DFT results

Calculations on a sodium dopant on an aluminum site (Na_Al) in α-Al2O3 (charge 0, spin 1, about C1 symmetry, nucleus: Na with 6 O at 2.04 to 2.24 Å, part of the defect, 2.1 Å from the atom with the most spin) with r2SCAN on HSE06 geometries yield a quadrupole coupling eQVzz/h of ²³Na of -5.19 MHz and a net spin on the atom (in its Voronoi cell) of 0.022 electrons.